Computed values

Q: What does RPBE//r²SCAN+rVV10 give for the reaction Si-H* + SiH3(NiPr2) → Si-SiH3* + HNiPr2 (ligand exchange on a hydrogen-ended surface) on 4H-polytype SiC(0001) carrying one H on every surface Si atom (0.98 nm² cell) (remark: not checked against measurements; a lower path may exist; on the hexagonally stacked one of this polytype's two terraces)?
A: The ΔE‡ relative to the adsorbed reactants is 2.40 eV, the transition state energy E_TS referenced to the non-interacting reactants is 2.65 eV, the E(TS) − E(adsorbed products) is 1.97 eV and the effective activation barrier E_eff (maximum height of any state above any preceding state, desorption included) is 2.65 eV.

Q: What does ωB97M-V//r²SCAN+rVV10 give for the reaction H2S → SH* + H* (dissociative adsorption) on GaAs(110) surface without adsorbates (1.35 nm² cell) (remark: r2SCAN+rVV10 missed its lab check on barriers)?
A: The activation energy with respect to the adsorbed reactant is 1.18 eV, the relative energy of the transition state (zero = separated reactants) is 0.43 eV and the activation energy of the reverse reaction is 1.36 eV.

Task: estimate the r²SCAN+rVV10 result for the reaction O-WCl4* + BH3 → O-WHCl3* + BH2Cl (ligand swap with a co-reactant; following O-H* + WCl5 → O-WCl4* + HCl; the grafted W is bonded to one O and one OH of the surface) on α-cristobalite SiO2(101) with 4.9 single silanols per nm² (1.63 nm² cell) (remark: not checked against measurements; a lower path may exist).
Answer: activation energy with respect to the adsorbed reactant 0.83 eV, relative energy of the transition state (zero = separated reactants) -0.15 eV, reverse barrier (from the adsorbed state) 0.67 eV and ΔE‡_overall, largest rise from any state to a subsequent one, desorption step included 1.13 eV

Q: What does r²SCAN+rVV10 give for the reaction AsH2C(CH3)3(g) → AsHC(CH3)3* + H* (dissociative adsorption; AsHC(CH3)3 goes to the Ge atom and H to the Sn atom) at neighbouring atoms of two dimers in one row (bare Ge and bare Sn) on bare Ge(001)-2×1 surface (2.56 nm² cell) (remark: this method missed its lab check on barriers)?
A: The activation energy with respect to the adsorbed reactant is 0.73 eV, the relative energy of the transition state (zero = separated reactants) is -0.52 eV and the activation energy of the reverse reaction is 0.72 eV.

Task: estimate the RPBE//r²SCAN+rVV10 result for the etch step (*Ge)SiI3 + HF(g) → *GeH + SiI3F(g) (HF breaking the last Si-Ge back bond) on H/Ge(111) at a coverage of one H on every top-layer Ge atom (1.25 nm² cell) (remark: r2SCAN+rVV10 missed its lab check on barriers; a lower path may exist).
Answer: reaction barrier measured from the adsorbed initial state 1.87 eV, transition state energy E_TS referenced to the free reactants 1.85 eV and E(TS) − E(adsorbed products) 3.01 eV

Task: estimate the rev-vdW-DF2//r²SCAN+rVV10 result for the reaction SiH3* + H* → SiH2* + H2(g) (elimination from an adsorbed fragment; the group's H leaves with the other site's H) at two bonded surface atoms (In-H and N-SiH3) on otherwise clean InN(10-10) surface (1.61 nm² cell) (remark: not checked against measurements; no saddle was found).
Answer: E_act 1.87 eV

Q: What does r²SCAN on r²SCAN+rVV10 geometries give for the reaction P=O + H2 → P(H)-OH of one molecule with one P=O bond in P2O5-SiO2 glass with an atomic ratio Si:P of 8:1 (model composition Si32P4O74) (at the bond with the lowest transition state found) (remark: barely checked against measurements; the glass is a bond-switching model; probably about 0.2 eV too low, to judge by coupled cluster on molecules)?
A: The reaction barrier measured from the molecule's most stable state beside the bond is 1.66 eV.

Q: What does r²SCAN+rVV10 give for the reaction O-H* + O-Mg(C5H5)* → (O)2Mg* + CpH (later ligand exchange; following O-H* + MgCp2 → O-Mg(C5H5)* + CpH; the grafted Mg is bonded to two O and one OH of the surface) on hydroxylated monoclinic HfO2(-111), with 2.3 terminal OH and 2.3 bridging OH per nm² (1.31 nm² cell) (remark: this method missed its lab check on barriers)?
A: The barrier height ΔE‡ is 1.25 eV, the E(TS) − E(adsorbed products) is 0.01 eV and the effective activation barrier E_eff (maximum height of any state above any preceding state, desorption included) is 2.54 eV.

Task: estimate the rev-vdW-DF2//r²SCAN+rVV10 result for the etch step (*N)2(*NH)Si(NH2) + HF(g) + H2O(g) → (*N)(*NH)SiF(NH2) + *NH + H2O(g) (HF breaking the Si-N back bond (to *N), with H2O as the proton's relay) on β-Si3N4(0001) with 6.0 × 10^14 cm⁻² NH2 and 6.0 × 10^14 cm⁻² NH (1.50 nm² cell) (remark: r2SCAN+rVV10 missed its lab check on barriers).
Answer: reaction barrier with respect to the adsorbed reactant 2.29 eV, apparent activation barrier relative to the separated reactants 0.94 eV and reverse reaction barrier with the products still adsorbed 0.69 eV

Q: What does r²SCAN+rVV10 give for the reaction SiHCl2* → SiHCl* + Cl* (decomposition of an adsorbed fragment; the group's Cl moves to a surface Si atom that is bonded to its site, and its Si atom bonds to a surface Si atom that is bonded to its site) at neighbouring atoms of two dimers in one row (Si-SiHCl2 and Si-H) on Si(001) 2×1 surface without co-adsorbates (2.36 nm² cell) (remark: this method missed its lab check on barriers; the reference surface isn't in its lowest form; the reference surface relaxed to a lower form)?
A: The E_act is 1.02 eV and the activation energy of the reverse reaction is 0.96 eV.

Task: estimate the r²SCAN+rVV10 result for the ligand transfer F* + AlH(CH3)2 → H* + AlF(CH3)2, which hands H to a top In atom (originally bonded to 6 F) on InF3(01-12) facet (1.17 nm² cell) (remark: this method missed its lab check on barriers; no saddle was found; the barrier from the intact adsorbed state is unknown).
Answer: barrier height measured from the initial state of the reaction path 0.00 eV and max_(i<j) (E_j − E_i) along the reaction path, including desorption 1.93 eV

Task: estimate the rev-vdW-DF2//r²SCAN+rVV10 result for the reaction O-H* + Zr(MeCp)2Me(OMe) → O-Zr(MeCp)2(OMe)* + CH4 (first ligand exchange) on hydroxylated monoclinic ZrO2(-111), with 4.5 bridging OH per nm² (1.33 nm² cell) (remark: r2SCAN+rVV10 missed its lab check on barriers).
Answer: ΔE‡ relative to the adsorbed reactants 0.58 eV, transition state energy E_TS referenced to the non-interacting reactants -0.86 eV, E(TS) − E(adsorbed products) 1.87 eV and effective activation barrier E_eff (maximum height of any state above any preceding state, desorption included) 0.58 eV

Task: estimate the HSE06-D3(BJ)//r²SCAN+rVV10 result for the reaction ZnEt2 → ZnEt* + Et* (dissociative adsorption) on bare InAs(110) (1.57 nm² cell) (remark: r2SCAN+rVV10 missed its lab check on barriers).
Answer: activation energy with respect to the adsorbed reactant 0.31 eV, relative energy of the transition state (zero = separated reactants) -0.82 eV, activation energy of the reverse reaction 0.61 eV and overall activation energy, largest rise from any state to a later one 0.31 eV

Q: What does HSE06-D3(BJ)//r²SCAN+rVV10 give for the reaction O-H* + Si2Cl6 → O-Si(SiCl3)Cl2* + HCl (first ligand exchange; SiCl3 = trichlorosilyl) on Si0.5Ge0.5(100) with OH on the Si end and H on the Ge end of every dimer, alternating sides along the dimer row (1.22 nm² cell) (remark: r2SCAN+rVV10 missed its lab check on barriers; one random arrangement of the alloy)?
A: The activation energy with respect to the adsorbed reactant is 0.57 eV, the relative energy of the transition state (zero = separated reactants) is -0.14 eV, the reverse activation barrier measured from the adsorbed final state is 0.92 eV and the ΔE‡_overall, largest rise from any state to a subsequent one, desorption step included is 0.57 eV.

Q: What does r²SCAN on r²SCAN+rVV10 geometries give for the reaction Zn-O + H2 → Zn-H + H-O of one molecule with one Zn-O bond in a-Zn2SiO4 (at the bond with the lowest transition state found) (remark: barely checked against measurements; a learned potential made the glass; probably about 0.2 eV too low, to judge by coupled cluster on molecules; the search is unsure in glasses with a metal; reducing the cations instead may be far more favourable; the attacked bond doesn't fully break; a higher saddle may lie on the way)?
A: The reaction barrier measured from the molecule's most stable state beside the bond is 0.28 eV.

Task: estimate the rev-vdW-DF2//r²SCAN+rVV10 result for the etch step CCl4(g) → CCl3 (near the surface, with no covalent bond to it) + Cl (on 1 W), where the CCl3 is held as a cation (CCl4 breaking its C-Cl bond) on clean (001) facet of m-WO3 (1.08 nm² cell) (remark: not checked against measurements; the saddle may be that of another motion).
Answer: reaction barrier with respect to the adsorbed reactant 1.14 eV, apparent activation barrier relative to the separated reactants 0.73 eV, activation energy of the reverse reaction 0.34 eV and overall energy barrier (largest energy rise from any state to any later state) 1.14 eV

Q: What does r²SCAN+rVV10 give for the ligand transfer O* + COF2 → O-COF* + F*, which hands F to a top Al atom (originally bonded to 3 O) on bare (0001) surface of α-Al2O3 (1.37 nm² cell) (remark: not checked against measurements; a barrierless path may exist; a higher saddle may lie on the way; the saddle covers only a later part of the step)?
A: The reaction barrier with respect to the adsorbed reactant is 0.26 eV and the apparent activation barrier relative to the separated reactants is -1.07 eV.

Task: estimate the RPBE//r²SCAN+rVV10 result for the reaction O-SnMe3* + H2O → O-SnMe2(OH)* + CH4 (co-reactant's ligand exchange; following O-H* + SnMe4 → O-SnMe3* + CH4; the grafted Sn is bonded to one O of the surface) on hydroxylated β-Ga2O3(010), with 5.8 terminal OH and 5.8 bridging OH per nm² (1.37 nm² cell) (remark: r2SCAN+rVV10 missed its lab check on barriers).
Answer: activation energy with respect to the adsorbed reactant 1.34 eV, relative energy of the transition state (zero = separated reactants) 1.19 eV and reverse activation barrier measured from the adsorbed final state 1.79 eV

Q: What does rev-vdW-DF2//r²SCAN+rVV10 give for the ligand transfer F* + NbCl5 → Cl* + NbFCl4, which hands Cl to a top Zn atom (originally bonded to 5 F) on ZnF2(110) facet (1.65 nm² cell) (remark: r2SCAN+rVV10 missed its lab check on barriers; a higher saddle may lie on the way; a lower path may exist; the saddle may be that of another motion)?
A: The reaction barrier with respect to the adsorbed reactant is 0.57 eV, the apparent activation barrier relative to the separated reactants is -0.78 eV and the reverse reaction barrier with the products still adsorbed is 0.63 eV.

Task: estimate the RPBE//r²SCAN+rVV10 result for the ligand transfer F* + MoO2Cl2 → Cl* + MoO2FCl, which hands Cl to a top Zn atom (originally bonded to 4 F and 1 O) on fluorinated (10-10)-oriented wurtzite ZnO, fluorine areal density 11.9×10¹⁴ cm⁻² (1.34 nm² cell) (remark: r2SCAN+rVV10 missed its lab check on barriers; a lower path may exist; other bonds change too; the surface is metastable, as it has a lower form).
Answer: reaction barrier with respect to the adsorbed reactant 0.46 eV, apparent activation barrier relative to the separated reactants 0.81 eV and reverse reaction barrier with the products still adsorbed -0.02 eV

Task: estimate the rev-vdW-DF2 on r²SCAN+rVV10 geometries result for the reaction Si-C + HCl → Si-Cl + H-C of one molecule with one Si-C bond in amorphous silicon oxycarbide with 9% C and no H (modelled as Si42C10O64) (at the bond with the lowest transition state found) (remark: barely checked against measurements; the glass is a bond-switching model; probably about 0.2 eV too low, to judge by coupled cluster on molecules).
Answer: reaction barrier measured from the molecule's most stable state beside the bond 1.46 eV

Task: estimate the HSE06-D3(BJ)//r²SCAN+rVV10 with a ωB97M-V cluster correction result for the reaction PH2* → PH* + H* (decomposition of an adsorbed fragment; the group's H moves to a surface C atom that is two bonds from its site) at two neighbouring top atoms (C-PH2 and bare C) on diamond(111) that is otherwise H-covered (0.88 nm² cell) (remark: r2SCAN+rVV10 missed its lab check on barriers).
Answer: barrier height ΔE‡ 0.46 eV and activation barrier for the reverse reaction 1.35 eV

Task: estimate the RPBE//r²SCAN+rVV10 result for the ligand transfer F* + HBr → Br* + HF, which hands Br to a top Li atom (originally bonded to 5 F) on LiF(100) (1.18 nm² cell) (remark: r2SCAN+rVV10 missed its lab check on barriers; a lower path may exist; the saddle may be that of another motion).
Answer: reaction barrier with respect to the adsorbed reactant 0.62 eV, apparent activation barrier relative to the separated reactants 0.62 eV and reverse reaction barrier with the products still adsorbed 0.34 eV

Task: estimate the rev-vdW-DF2//r²SCAN+rVV10 result for the reaction SiCl4 → SiCl3* + Cl* (dissociative adsorption) on adsorbate-free Pt(111) (1.07 nm² cell) (remark: r2SCAN+rVV10 missed its lab check on barriers; its electronic state is in doubt).
Answer: activation energy with respect to the adsorbed reactant 0.02 eV, relative energy of the transition state (zero = separated reactants) -0.39 eV, activation energy of the reverse reaction 0.87 eV and overall activation energy, largest rise from any state to a later one 0.02 eV

Task: estimate the rev-vdW-DF2//r²SCAN+rVV10 result for the ligand transfer F* + HI → I* + HF, which hands I to a top Al atom (originally bonded to 5 F) on α-AlF3(11-20) (1.39 nm² cell) (remark: r2SCAN+rVV10 missed its lab check on barriers).
Answer: reaction barrier with respect to the adsorbed reactant 0.45 eV, apparent activation barrier relative to the separated reactants -0.05 eV and reverse reaction barrier with the products still adsorbed 0.49 eV

Q: What does r²SCAN+rVV10 give for the etch step COF2(g) → COF (on 1 O and 1 Ti) + F (on 1 Ti) (COF2 breaking its C-F bond) on adsorbate-free anatase TiO2(001) (1.28 nm² cell) (remark: not checked against measurements; a barrierless path may exist; a higher saddle may lie on the way; the path starts from an adduct; the saddle covers only a later part of the step; the surface is metastable, as it has a lower form)?
A: The reaction barrier with respect to the adsorbed reactant is 0.46 eV and the apparent activation barrier relative to the separated reactants is -2.06 eV.

Q: What does HSE06-D3(BJ)//r²SCAN+rVV10 give for the etch step *GaBr2 + Br2(g) → *GaBr2-Br + Br (on 1 P), where Br is shared with Ga (Br2 splitting its Br-Br bond; once the site has reacted with 2 Br2) on (110) face of GaP with no preadsorbed species (1.25 nm² cell) (remark: not checked against measurements; a barrierless path may exist; a higher saddle may lie on the way; a lower path may exist; the molecule first splits at other atoms; the saddle covers only a later part of the step)?
A: The forward barrier from the starting geometry of the path is 0.28 eV and the transition state energy E_TS referenced to the free reactants is -2.86 eV.